Computed values

Within PBEsol on r²SCAN+rVV10 geometries, a (001) superlattice of perovskite SrTiO3 and SrHfO3 (2 and 2 cation planes in turn, stress-free, space group Pmc21, pseudocubic axes a ≤ b) (remark: not checked against measurements) is found to have an average a-axis dynamical effective charge of strontium of 2.54 e, an average Born dynamical charge of Sr along b of 2.54 e, a Born effective charge along c averaged over all Sr ions of 2.54 e, an average a-axis dynamical effective charge of titanium of 5.87 e, an average Born dynamical charge of Ti along b of 5.87 e and a Born effective charge along c averaged over all Ti ions of 5.91 e. Within PBEsol on r²SCAN+rVV10 geometries, Ruddlesden-Popper Sr4Ti3O10 with 1 Sr replaced by Pb per 2 formula units (stress-free, space group P1, the ideal Ruddlesden-Popper cell's axes a ≤ b) (remark: not checked against measurements) is found to have an average a-axis dynamical effective charge of strontium of 2.50 e, an average Born dynamical charge of Sr along b of 2.51 e, a Born effective charge along c averaged over all Sr ions of 2.62 e, an average a-axis dynamical effective charge of lead of 3.33 e, an average Born dynamical charge of Pb along b of 3.27 e and a Born effective charge along c averaged over all Pb ions of 4.08 e.